α-cristobalite SiO2(101) with 4.9 single silanols per nm², C atom (in C4H10AlO3; bonded to 3 H and C; one of 2 alike) of the adsorbed product of the step O-AlEt2* + O3 → O-AlEt(OOOEt)* (earlier: AlEt3 monomer binds at O-H and loses Et as C2H6), coverage 0.61 per nm² by HSE06 ΔSCF on r2SCAN+rVV10 geometries (remark: its lab check passed, but had no case like this; the product may have lower forms) => binding energy E$_{b}$ of the carbon 1s level with respect to the vacuum level of the surface without adsorbates (calibrated to one measured line) 289.93 eV
the reaction Ru(CH2CHCH2)2(cod)* → Ru(CH2CHCH2)2* + cod* on Ru(0001) precovered with 7.5 NH per nm², 1.59 nm² cell, cod: 1,5-cyclooctadiene by harmonic transition-state theory on rev-vdW-DF2 (remark: this method missed its lab check on clean surfaces' barriers; the layer has a lower arrangement that the search missed; may be too fast, as any rise to the separated fragments isn't counted) => log10 of the forward rate constant in s⁻¹ at 200 °C -9.1, log10 of the forward rate constant in s⁻¹ at 300 °C -4.6, log10 of the forward rate constant in s⁻¹ at 400 °C -1.5, log10 of the probability of reaction per impinging gas molecule at 300 °C, provided the layer does not block it -15.1
HF-treated Al$_{2}$O$_{3}$(1$\bar{1}$02) (alpha phase, bare before treatment, 8.2 molecules adsorbed per nm²), 1.22 nm² cell by r2SCAN+rVV10 => vacuum level shift relative to the unmodified surface, referenced to the electrostatic potential deep in the slab 2.50 eV
single copper adatom on the (111) surface of rhodium with quarter-monolayer oxygen coverage by PBEsol (remark: the added element's arrangement is assumed) => shortest adatom–Rh bond length at the saddle point of the hop with the lowest activation energy 2.42 Å, height h at the TS of the most favorable hop, above the top atom of the clean surface 0.68 Å, Bader charge at the saddle point for the most favorable hop 0.26 e, Hirshfeld spin moment (absolute value) of the diffusing adatom at the top of the lowest hopping barrier 0.00 μB
outward diffusive transport of S at the mixed Al–Ru termination of RuAl(110), 1.3 S atoms/nm², from its most stable site 2.15 to 4.3 Å deep to that up to 2.15 Å deep by r2SCAN+rVV10 on rescaled rev-vdW-DF2 geometries (remark: not checked against measurements; the slab may have a lower magnetic state; metastable, as a structure with a displaced host atom lies lower; the saddle leads to a state with a displaced host atom; not the effective barrier, as the route passes a lower minimum that would trap the atom) => E$_{TS}$ − E$_{IS}$ without zero-point energy 0.80 eV
amorphous In-Ga oxide (In:Ga = 1:2), O atom (bonded to 2 In and 1 Ga; 3.27 Å from the defect) at an O vacancy (charge 0; the missing O was bonded to 1 In and 2 Ga; nearest metals Ga at 1.7 Å, In at 1.8 Å, Ga at 2.4 Å, Ga at 3.4 Å and Ga at 3.4 Å) by HSE06 on r2SCAN geometries (remark: such values missed their lab check; a learned potential made the glass; it may ionize in a larger cell) => ¹⁷O quadrupole coupling constant (C_Q) 4.90 MHz
Ir(111), with a quarter layer of O in fcc hollows (2×2), N atom (in C4H12N2Si; bonded to 2 C and Si, and to Ir of the surface) of reacted SiH2(NMe2)2 (split into C4H12N2Si (on Ir and O), H (on O) and H (on Ir)), coverage 0.98 per nm² by r2SCAN ΔSCF on r2SCAN+rVV10 geometries (remark: its lab check passed, but had no case like this; other products may be lower) => BE(N 1s) relative to the Fermi edge with single-line experimental calibration 398.80 eV
a shorted capacitor of wurtzite Al0.75Y0.25N (0001) between Co(0001) electrodes, 8 cation planes thick, ordered alloy with zigzag chains of the rarer cation, hcp Co strained to fit the film, abrupt single-domain model by HSE06 band edges on the r2SCAN+rVV10 line-up (remark: this method missed its lab check) => electron barrier height for polarization directed away from the interface 1.52 eV, electron injection barrier at the electrode to which the polarization points 1.81 eV, hole injection barrier at the electrode from which the polarization points away 2.52 eV, Schottky barrier for holes Φ$_{Bp}$ (P toward the contact) 2.22 eV
a 3-atom Ni cluster on Si(111), with one H on each top Si atom, lowest form found, including any reaction with the surface by r2SCAN+rVV10 (remark: this method missed its lab check; an atom lies within the surface; it reacts with the surface, and a lower structure may well be missing) => E$_{form}$ per atom (vs. bulk metal) 0.72 eV
amorphous 1:3:2 indium-gallium-zinc oxide, O atom (bonded to 3 Ga; 2.80 Å from the defect) at an O vacancy (charge 0; the missing O was bonded to 2 Ga and 1 Zn; nearest metals Ga at 1.7 Å, Ga at 1.7 Å, Zn at 2.8 Å, Ga at 3.2 Å and Ga at 3.3 Å) by r2SCAN (remark: such values missed their lab check; a learned potential made the glass) => ¹⁷O quadrupole coupling constant (C_Q) 5.80 MHz, η$_{Q}$ 0.28
Rh(CH$_{2}$CHCH$_{2}$)(CH$_{2}$CHCH) adsorbed on the mixed aluminum/rhodium-terminated (110) face of RhAl already carrying 11.9 aluminum adatoms per square nanometer, 1.01 nm² cell by rev-vdW-DF2 => shortest adsorbate-to-substrate Rh–Al bond distance 2.42 Å, shortest adsorbate-to-substrate C–Al bond distance 2.00 Å, longest Rh-C bond length in the adsorbate 2.31 Å, r$_{max}$(C–C), adsorbate-internal bonds 1.50 Å
amorphous In-Ga-Zn oxide (In:Ga:Zn = 3:2:1), In atom (bonded to 6 O; to 5 O without the defect; 2.86 Å from the defect) at interstitial H (charge +1; as a hydroxyl; nearest metals Ga at 2.4 Å, Ga at 2.6 Å, Ga at 2.6 Å, In at 2.6 Å and In at 2.9 Å) by r2SCAN (remark: not checked against measurements; a learned potential made the glass; without the cell's charged background, about 0.2 eV higher per unit of positive charge; with the core hole its sign may differ) => In 1s binding energy shift in the initial-state approximation, relative to the In mean in the pristine film 0.30 eV, initial-state indium 1s core-electron binding energy minus that of the same atom without the defect 0.29 eV
zinc-blende GaAs [F-43m], interstitial Ta, net spin 2 μB at charge +1 and 1 μB at charge 0 by r2SCAN (remark: one charge would lose its carrier to a band) => generalized coordinate change ΔQ, charge states +1/0 3.41 amu^½ Å, largest single-atom relaxation between charge states +1 and 0 0.15 Å
polar orthorhombic ZrO$_{2}$ (space group 29) with cation-site Mg at 6.25% and compensating O vacancies on 3.12% of the O sublattice, (001) film at 0% biaxial strain, one quasi-random Zr30Mg2O62 cell, uniform polarization reversal with the polar and spacer layers swapping roles by r2SCAN+rVV10 (remark: not checked against measurements; the polar phase is strongly distorted) => activation barrier for ferroelectric switching 30.5 meV per formula unit, energy of the switched state relative to the initial state, with the dopant sites unchanged 27.1 meV per formula unit, half the switched polarization along c 40.1 μC/cm2
m-zirconium dioxide, H interstitial defect complexed with a Ta atom occupying a Zr lattice site (H$_\text{i}$–Ta$_\text{Zr}$), charge -1, spin 1/2, about C1 symmetry, nucleus: O with 2 Zr at 2.02 to 2.11 Å, 1 Ta at 2.09 Å and 1 H at 2.15 Å, 2.09 Å from the atom with the most spin by r2SCAN on HSE06 geometries (remark: in a test radical the isotropic part was over 25% off the all-electron value) => isotropic ¹⁷O hyperfine constant A$_{iso}$ -0.68 MHz, axial component of the ¹⁷O hyperfine tensor, (A∥ − A$_{iso}$)/2 -2.66 MHz
4H-silicon carbide, S atom occupying a C lattice site complexed with C on the Si site (SC–CSi), 4H polytype, charge 0, on the C site with 4 Si at 1.88 to 1.90 Å and the Si site with 4 C at 1.88 to 1.89 Å, atom: C with 3 C at 1.62 Å, part of the defect by r2SCAN => QTAIM atomic charge of C in the ground state -0.33 e
Rh(111)/Si-terminated 3C-SiC(111) coincidence interface containing Mg, one solute atom per 0.75 nm², matched at 4:3 surface cells, rotated by 30°, SiC strained by 0.7% and 0.7% by r2SCAN (remark: not checked against measurements; an idealized interface, with no sites tried inside the SiC) => lowest segregation energy, referenced to a substitutional site in bulk Rh (negative values favour segregation) -0.33 eV
platinum [Fm$\bar{3}$m, cubic], P interstitial defect (P$_\text{i}$), under 1 bar of P2, if no compound forms by r2SCAN (remark: not checked against measurements; run without spin, though r2SCAN would give the crystal moments; beyond the dilute limit, so only a formal value) => log₁₀ c$_{eq}$ (dissolved P atoms per host atom, T = 100 °C) 0.6, log₁₀ c$_{eq}$ (dissolved P atoms per host atom, T = 400 °C) -1.9
(01$\bar{1}$2) InF$_{3}$ surface, ligand transfer F* + AlCl(CH3)2 → Cl* + AlF(CH3)2, which hands Cl to a top In atom (originally bonded to 6 F; already with 1 Cl in place of as many F), 1.17 nm² cell by ωB97M-V//r2SCAN+rVV10 (remark: not checked against measurements; other bonds change too) => overall reaction energy, separated reactants to separated products -0.22 eV, reaction energy from the separated reactants to the adsorbed products, before desorption -2.45 eV, desorption energy of the volatile product 2.24 eV
reaction Mo(cyclo[C(CH2)CHCHCHCHCH])(PhMe)* → Mo(PhMe)* + cyclo[C(CH2)CHCHCHCHCH]* on Mo(110) precovered with 9.1 O per nm², 1.75 nm² cell by r2SCAN+rVV10//rev-vdW-DF2 (remark: this method puts whole depositions too far uphill) => reaction energy relative to isolated adsorbed species, without coadsorbate interactions -0.81 eV
a-GaZnO (Ga:Zn = 1:1), Ga atom (bonded to 4 O at 1.82 to 1.86 Å), defect-free, quenched sample 7 by r2SCAN with semicore states (remark: such values missed their lab check; a learned potential made the glass) => ⁷¹Ga quadrupolar coupling constant C_Q 8.1 MHz
β-Si$_{3}$N$_{4}$(0001) with a mixed termination of 6.0 NH and 6.0 F per nm², etch step (*N)2SiF2 + HF(g) + NH3(g) → (*N)SiF3 + *NH + NH3(g) (HF breaking the Si-N back bond, with NH3 as the proton's relay; once the site has reacted with 1 HF; the site also has a dative bond to *NH2), 1.50 nm² cell by r2SCAN+rVV10 (remark: other bonds change too) => dipole moment change Δμ$_{z}$ per cell (z pointing out of the surface, after minus before the step, any volatile product removed) 0.03 e Å
Ru$_{2}$Al$_{3}$ [I4/mmm, tetragonal], Pt atom occupying an Al lattice site (PtAl), the lowest of the inequivalent sites, rich limits set by the pure elements or spontaneous vacancies, ignoring other compounds by PBEsol on r2SCAN geometries (remark: not checked against measurements) => defect formation energy of dissolved Pt, Ru-rich chemical potentials, bulk Pt reference 0.25 eV, defect formation energy of dissolved Pt, Al-rich chemical potentials, bulk Pt reference 1.37 eV
GaAl7N8 [Cm], Ce on Al's site, an ordered alloy, on the 4b site with 4 N neighbours at a mean 1.89 Å, with the pure elements as reservoirs by rev-vdW-DF2 with HSE06 band edges (remark: not converged with the cell's size; not checked against measurements) => defect formation energy E^f for a mid-gap Fermi level 2.98 eV, defect charge state q (E$_{F}$ at midgap) 1 e
monolayer WS$_{2}$, one impact of a neutral 50 eV Ar atom, incident along the normal, aimed at a point 0.1 Å from the highest atom, which is S, on a line that passes 0.10 Å from S at the top and 1.73 Å from W 1.6 Å below the top, slab at 0 K by PBEsol molecular dynamics (remark: not checked against measurements; one trajectory, not a mean) => max. Ar depth relative to the highest host atom (positive below, negative above) -0.61 Å, greatest recoil energy of any of the slab's atoms 32.99 eV
hydroxylated cubic bixbyite In$_{2}$O$_{3}$(111) (3.4 bridging OH/nm²), surface In atom (bonded to 5 O, and to N of the adsorbate; 1.5 Å below the adsorbate-free surface's top heavy atom) beside the adsorbed product of the step O-H* + Ta(NMe2)5 → O-Ta(NMe2)4* + HNMe2, coverage 0.56 per nm² by PBEsol ΔSCF on r2SCAN+rVV10 geometries (remark: its lab check passed, but had no case like this; the product may have lower forms) => In 3d5/2 relative binding energy (substrate line set to zero) 0.08 eV
Ni/Ag(110) (single adatom) by transition-state theory on RPBE with r2SCAN+rVV10's prefactor (remark: the same calculation in r2SCAN+rVV10 missed its lab check on barriers; the adatom is metastable, as it's lower once it enters or rearranges the surface) => per-path rate constant for hopping in the direction with the second-lowest barrier at 25 °C 3.3e-08 s⁻¹, per-path rate constant for hopping in the direction with the second-lowest barrier at 100 °C 0.00035 s⁻¹, per-path rate constant for hopping in the direction with the second-lowest barrier at 250 °C 13 s⁻¹, per-path rate constant for hopping in the direction with the second-lowest barrier at 400 °C 4700 s⁻¹
InGaZnO4 [P2/m], W on In's site next to a vacancy of Zn, with its cations ordered, on the In site with 6 O neighbours at a mean 2.19 Å, net spin 1 μB at charge +2 and 0 μB at charge +1 by r2SCAN (remark: one charge would lose its carrier to a band; from an extrapolated curve; such barriers missed their lab check, and real ones can be far lower) => Marcus barrier for electron capture in charge state +2 1.67 eV, ΔE$_{b}$ for h⁺ capture (Marcus), initial charge state +1 0.27 eV
gas-phase ligand exchange between W(CH$_{3}$)$_{6}$ and SiH$_{2}$Cl$_{2}$ to form W(CH$_{3}$)$_{5}$Cl and SiH$_{2}$ClCH$_{3}$ by transition-state theory with Eckart tunneling on r2SCAN-D4//ωB97X-D3(BJ) (remark: not checked against measurements) => log10 k at 100 °C (high-pressure limit, k in cm³ molecule⁻¹ s⁻¹) -35.6, log10 k at 200 °C (high-pressure limit, k in cm³ molecule⁻¹ s⁻¹) -31.5, log10 k at 300 °C (high-pressure limit, k in cm³ molecule⁻¹ s⁻¹) -28.9, log10 k at 400 °C (high-pressure limit, k in cm³ molecule⁻¹ s⁻¹) -26.9
amorphous InGaZnO$_{4}$ capped with amorphous HfO$_{2}$, O atom (bonded to 2 Hf at 1.98 Å with an angle of 169°; 1.0 Å from the defect's centre; 2.4 Å into the amorphous HfO2 from the interface) at an O vacancy (charge 0; 1.9 Å into the amorphous HfO2 from the interface) in a stack by r2SCAN ΔSCF on HSE06 geometries (remark: atoms' shifts narrowly missed their lab check; one small model of the interface; includes a wider rearrangement of the stack; atoms move off their sites; the carrier is trapped on other atoms nearby) => O 1s core-level shift relative to the same atom in the defect-free structure -0.20 eV
reaction Ni(CH2CHCH2)(Cp)* → Ni(CH2CHCH)(Cp)* + H* on Al/Ni-terminated NiAl(110) precovered with 3.0 (Cp) per nm², 1.64 nm² cell by RPBE//rev-vdW-DF2 (remark: the barrier may be too high, as the path starts above the reactants' lowest state; the clean surface was searched harder than the layer; the clean surface's cell may differ in width) => transition-state destabilisation relative to the clean surface, both energies referenced to the gas (positive = less stable) 1.29 eV
Al [Fm-3m], interstitial I, most stable site, I takes a site of Al and pushes that atom out, I next to 13 Al, host Al displaced off the lattice sites by r2SCAN => I Bader charge -1.06 e, I Bader volume 27.6 Å³